{"formula": "amorphous ternary oxide containing indium and gallium in a mole ratio of 1 to 1", "case": "O atom (bonded to 3 In; 2.68 Å from the defect) at an O vacancy holding one H (charge +1; as H on metal; the missing O was bonded to 4 In; nearest metals In at 2.2 Å, In at 2.3 Å, In at 2.4 Å, In at 2.5 Å and In at 3.7 Å)", "xc": "DFT-r2SCAN", "remark": "such values missed their lab check; a learned potential made the glass", "quadrupole coupling C_Q of ¹⁷O [MHz]": 4.54, "field-gradient asymmetry η": 0.50}